OH* → H* + O* on Si-terminated Mo₃Si(110) with 17.7 O/nm² preadsorbed, slab cell with a surface area of 1.35 nm²
functional: RPBE//rev-vdW-DF2
remark: the layer has a lower arrangement that the search missed; the barrier may be too high, as the path starts above the reactants' lowest state; the surface itself rearranges; counts from the reactant's rearranged layer; the top may be too high, as its layer is in a higher form than the reactant's; may include a further rebuilding of the surface
energy of the transition state less that on the clean surface, both relative to the gas: -0.05 eV

the reaction NH3* → NH2* + H* on Mo(321) precovered with 3.0 (CH3)3CN per nm², 1.67 nm² cell
functional: r2SCAN+rVV10//rev-vdW-DF2
remark: the same calculation in rev-vdW-DF2 missed its lab check on clean surfaces' barriers; the layer has a lower arrangement that the search missed; counts from the reactant's rearranged layer; the top may be too high, as its layer is in a higher form than the reactant's; the search may have missed a lower arrangement of the layer; the clean surface's cell may differ in width
energy of the transition state less that on the clean surface, both relative to the gas: 0.27 eV